Ga-Zn-O in the amorphous phase (Ga:Zn at. ratio 2:1), Ga atom (bonded to 4 O; 3.01 Å from the defect) at interstitial H (charge -1; as a hydroxyl; nearest metals Ga at 2.5 Å, Zn at 2.5 Å, Zn at 2.5 Å, Ga at 3.0 Å and Ga at 3.0 Å) / HSE06 on r2SCAN geometries (remark: such values missed their lab check; a learned potential made the glass; metals trap two of the electrons; includes a lasting rearrangement of the glass) / C_Q (e²qQ/h) of ⁷¹Ga: -14.3 MHz
In-Ga-O in the amorphous phase (In:Ga at. ratio 1:5), Ga atom (bonded to 5 O at 1.88 to 2.05 Å), defect-free, quenched sample 8 / LAK on r2SCAN geometries (remark: such values missed their lab check; a learned potential made the glass; the sign means little, as η is near 1) / C_Q (e²qQ/h) of ⁷¹Ga: 7.6 MHz